With r2SCAN+rVV10, we obtain for Te$_{7}$Tl$_{9}$ (space group I4/m, no. 87) a ρ$_{calc}$ of 8.86 g/cm3, a decomposition energy (negative if stable) of 33 meV/atom, a cohesive energy of 2.69 eV/atom and a N(E$_{F}$) of 0.36 per eV per atom.